Simulation summary

When Magnéli phase V₅O₉ is calculated with r2SCAN+U (on a learned potential's structures, which DFT didn't relax again where its forces were small, with any size correction from that potential's own relaxations), the activation barrier for oxygen vacancy migration in three dimensions is 1.30 eV.
When Lu6WO12 (space group R-3) (ion: O, by: vacancy, directions: 3) is calculated with r2SCAN (on a learned potential's structures, which DFT didn't relax again where its forces were small, with any size correction from that potential's own relaxations), the activation barrier for oxygen vacancy migration in three dimensions is 0.97 eV.